Simulation summary

Q: What does OFR2 give for Zn5S2Se2Te in P-1, triclinic?
A: The DOS near EF (about ±0.2 eV) is 0.105 states/eV per atom.

Q: What does DFT-HSE06 give for CsAsCl6 in F-43m (on the lattice of CsVCl6) (remark: doubtful)?
A: The direction-averaged hole mass mh (harmonic mean) is 2.871 m0.

Q: What does DFT-r2SCAN give for Cu3In2Sn3 in R-3m, rhombohedral?
A: The DOS near EF (about ±0.2 eV) is 0.322 states/eV per atom.

Task: estimate the DFT (LDA) result for Pb2MgSe3 in Immm, orthorhombic.
Answer: direction-averaged hole mass mh (harmonic mean) 0.180 m0

Q: What does DFT-r2SCAN give for Ti2NbCo6Ni3 in R3m, rhombohedral (+1% biaxial strain in the (11-20) plane, other dimensions held)?
A: The DOS near EF (about ±0.4 eV) is 0.965 states/eV per atom, the strain energy Es is 3.922 meV/atom and the avg. in-plane stress (+ = tension) is 5.275 GPa.

Task: estimate the WC result for MgHF in Pmn21, orthorhombic.
Answer: calculated direct band gap 4.785 eV

Q: What does SCAN give for B2 RuGa in Pm-3m (-0.75% biaxial strain in the (001) plane)?
A: The DOS near EF (about ±0.2 eV) is 0.803 states/eV per atom, the average band velocity magnitude at EF is 5.281 10⁵ m/s, the strain energy Es is 1.217 meV/atom and the avg. in-plane stress (+ = tension) is -2.580 GPa.

Q: What does DFT-HSE06 give for SrVNiAs2 in I-4m2, tetragonal?
A: The DOS near EF (about ±0.2 eV) is 0.183 states/eV per atom, the electron spin polarization in an energy window around EF is 30.63 % and the maximum atom-resolved spin moment is 1.867 Bohr magnetons.

Q: What does r²SCAN+D3(BJ) give for bismuth orthogermanate (Bi4Ge3O12) in I4/mmm, tetragonal (+1.5% uniaxial strain along [110])?
A: The photon energy at which the absorption coefficient reaches 10 μm⁻¹ is 4.126 eV, the reflectivity R(λ = 589 nm) is 18.56 %, the refractive index at a wavelength of 589 nm is 2.514, the extinction coefficient at 589 nm is 0.000, the refractive index at a wavelength of 193 nm is 2.455 and the extinction coefficient at 193 nm is 1.634.
Measurements on unstrained Bi4Ge3O12 (phase not stated) find a refractive index of 2.15 (single crystal, scintillator).

Task: estimate the rev-vdW-DF2 result for ZrPt2Se3Te3 in P3m1, trigonal (remark: doubtful: it includes the strain energy of another functional's geometry).
Answer: enthalpy of formation -0.5 eV per atom

Task: estimate the MACE-MPA-0 (machine-learned potential) result for MoAu3 in R-3m, rhombohedral.
Answer: V/N 17 Å^3/atom

Task: estimate the DFT-PBEsol result for Mn6S3SeTe2 in Cm, monoclinic.
Answer: net magnetization 2.4 μ_B/atom